Calculated properties

## Hf2ZrNbN4 (P-6m2)
r²SCAN+SOC results
electronic density of states near the Fermi level (within about 0.4 eV): 0.332 states/eV per atom

## MnNi6Zn (P4/mmm), neutral vacant Ni site (Va_Ni) (site 2 of 2), 32-atom supercell
HLE17 results
electronic density of states near the Fermi level (within about 0.4 eV): 0.769 states/eV per atom
spin polarisation of the electronic states near the Fermi level: -56.79 %
total spin moment per cell: 24.92 μ_B
highest spin moment of any atom: 4.004 μ_B

## Zr6PtIn (Pm-3), neutral In vacancy, 32-atom cell
r²SCAN+SOC results
electronic density of states near the Fermi level (within about 0.4 eV): 1.050 states/eV per atom

## L10 MnPd, Mn-site Bi (Bi_Mn), substitution level 1/16
DFT (r2SCAN) results
electronic density of states near the Fermi level (within about 0.4 eV): 0.333 states/eV per atom
spin polarisation of the electronic states near the Fermi level: 2.98 %
total spin moment per cell: 4.085 μ_B
highest spin moment of any atom: 4.285 μ_B

## ScPd (Pm-3m), Pd-site Ag (Ag_Pd), 12.5% Ag doping
hybrid DFT (HSE06) results
remark: doubtful
electronic density of states near the Fermi level (within about 0.4 eV): 0.507 states/eV per atom

## TiHf5C5N (P2/m), neutral H in an interstitial position (H_i), 24-atom supercell
BLYP results
electronic density of states near the Fermi level (within about 0.4 eV): 0.180 states/eV per atom

## MgLaPtGe2 (I-4m2), Pt-site Au (Au_Pt), substitution level 1/5
r²SCAN+rVV10 results
electronic density of states near the Fermi level (within about 0.4 eV): 0.224 states/eV per atom

## Ti2CoCu (P4mm), neutral vacant Co site (Va_Co) (site 1 of 3), 48-atom supercell
DFT-PBEsol results
electronic density of states near the Fermi level (within about 0.4 eV): 0.958 states/eV per atom
spin polarisation of the electronic states near the Fermi level: -4.09 %
total spin moment per cell: 3.887 μ_B
highest spin moment of any atom: 0.502 μ_B

## Au3Sb2 (P2_1/c), Au-site Ag (Ag_Au) (6-fold site), substitution level 1/18
DFT-PBEsol results
electronic density of states near the Fermi level (within about 0.4 eV): 0.378 states/eV per atom

## Ag5CuAl4 (Pm), Ag-site Au (Au_Ag) (site 4 of 5), substitution level 1/20
r²SCAN+SOC results
electronic density of states near the Fermi level (within about 0.4 eV): 0.251 states/eV per atom

## Zr8C4O (P-4m2), neutral C vacancy (site 3 of 3), 26-atom cell
DFT-PBEsol results
electronic density of states near the Fermi level (within about 0.4 eV): 0.626 states/eV per atom

## La2ScIr4Sb3 (C222), Ir-site Ag (Ag_Ir) (site 1 of 3), substitution level 1/12
optB86b-vdW results
electronic density of states near the Fermi level (within about 0.4 eV): 0.644 states/eV per atom

## Ca2Pt4Ga3Al (P-4m2), neutral vacant Ca site (Va_Ca), 30-atom supercell
HSEsol results
electronic density of states near the Fermi level (within about 0.4 eV): 0.338 states/eV per atom

## Sr2CuO2ClBr (I4mm), Sr-site La (La_Sr) (site 1 of 2), substitution level 1/10
r²SCAN+SOC results
electronic density of states near the Fermi level (within about 0.4 eV): 0.104 states/eV per atom

## Ta3NbC2N2 (P3m1), neutral C-on-N antisite (C_N) (next to 4 Ta), 32-atom supercell
AM05 results
electronic density of states near the Fermi level (within about 0.4 eV): 0.578 states/eV per atom

## Ca6Al2O (C2/m), O-site N (N_O), substitution level 1/4
hybrid DFT (HSE06) results
electronic density of states near the Fermi level (within about 0.4 eV): 0.571 states/eV per atom

## Au5Sn (R32), Li substituting for Au (next to 10 Au and 2 Sn), 1 in 20
DFT (r2SCAN) results
electronic density of states near the Fermi level (within about 0.4 eV): 0.274 states/eV per atom

## Zr2TiCN2 (P3m1), Zr-site Mo (Mo_Zr) (next to 3 C and 3 N), 25% Mo doping
DFT-PBEsol results
electronic density of states near the Fermi level (within about 0.4 eV): 0.371 states/eV per atom

## MnFePd3Ni3 (P4mm)
DFT-PBEsol results
electronic density of states near the Fermi level (within about 0.4 eV): 0.765 states/eV per atom
spin polarisation of the electronic states near the Fermi level: -27.24 %
highest spin moment of any atom: 3.704 μ_B

## Cr3Si-type Nb3Si, Si-site Bi (Bi_Si), substitution level 1/16
DFT (r2SCAN) results
electronic density of states near the Fermi level (within about 0.4 eV): 0.980 states/eV per atom

## Hf2CrN3 (P-3m1), Cr-site Fe (Fe_Cr), substitution level 1/8
DFT (r2SCAN) results
electronic density of states near the Fermi level (within about 0.4 eV): 0.265 states/eV per atom
spin polarisation of the electronic states near the Fermi level: -29.06 %
total spin moment per cell: 18.23 μ_B
highest spin moment of any atom: 3.184 μ_B

## NbAuAl (I4mm), neutral vacant Nb site (Va_Nb), 27-atom supercell
TM results
electronic density of states near the Fermi level (within about 0.4 eV): 0.448 states/eV per atom

## InSb2Te3Se (Pm)
r²SCAN+D3(BJ) results
electronic density of states near the Fermi level (within about 0.4 eV): 0.361 states/eV per atom

## Ti4TaAl5 (P2/m), neutral Al vacancy (site 1 of 3), 30-atom cell
DFT-PBEsol results
electronic density of states near the Fermi level (within about 0.4 eV): 0.838 states/eV per atom

## AuCu7Sn8 (P-3m1), neutral Cu vacancy (site 4 of 4), 48-atom cell
DFT (r2SCAN) results
electronic density of states near the Fermi level (within about 0.4 eV): 0.325 states/eV per atom

## Nb2VSi2 (P4/mbm)
MS-B86bl results
electronic density of states near the Fermi level (within about 0.4 eV): 0.625 states/eV per atom

## Y6SiS5 (C2/m)
optPBE-vdW results
electronic density of states near the Fermi level (within about 0.4 eV): 0.387 states/eV per atom

## Ba2Pd6SiP (R-3m), neutral C in an interstitial position (C_i), 30-atom supercell
DFT-PBEsol results
electronic density of states near the Fermi level (within about 0.4 eV): 0.354 states/eV per atom

## CaRuBN (P4/nmm), Ru-site Ir (Ir_Ru), 25% Ir doping
DFT-PBEsol results
electronic density of states near the Fermi level (within about 0.4 eV): 0.463 states/eV per atom

## Sr5As3 (P63/mcm), La substituting for Sr (14-fold site), 1 in 30
DFT (r2SCAN) results
electronic density of states near the Fermi level (within about 0.4 eV): 0.252 states/eV per atom

## Hf3B2Bi (P6_3/mmc), neutral vacant Hf site (Va_Hf) (6-fold site), 36-atom supercell
HSEsol results
electronic density of states near the Fermi level (within about 0.4 eV): 0.352 states/eV per atom

## LaNiN (P42/mmc)
MS0 results
electronic density of states near the Fermi level (within about 0.4 eV): 0.343 states/eV per atom